gaseous NiCp2 by ωB97M-V//PBE0-D3(BJ) => E(BS singlet) − E(triplet) 43.5 kJ mol⁻¹
gaseous RhI by ωB97M(2)//PBE0-D3(BJ) (remark: spin-orbit coupling is treated only roughly) => E(BS singlet) − E(triplet) 30.9 kJ mol⁻¹
gaseous [WI5]2 by PBE0-D3(BJ) (remark: a ground state's spin is unsure) => E(BS singlet) − E(triplet) 0.8 kJ mol⁻¹
gaseous MoHF3 by r²SCAN-D4//PBE0-D3(BJ) => E(BS singlet) − E(triplet) 41.6 kJ mol⁻¹